Simulation summary

At the LDA level, GeSb$_2$SeTe$_3$ [R3m, rhombohedral] shows a lowest optical phonon at the zone centre (negative if imaginary) of 40.33 cm⁻¹.
According to r2SCAN+D3(BJ), Ge$_3$Si$_2$C [Imm2, orthorhombic] has a density of states within about 0.2 eV of the Fermi level of 0.059 states/eV per atom.
According to rSCAN, AlV$_2$C MAX phase has a density of states within about 0.4 eV of the Fermi level of 0.539 states/eV per atom.
According to GFN1-xTB (tight binding), TaSnSi8C10 [Pm] has a volume of 11.7 Å³ per atom.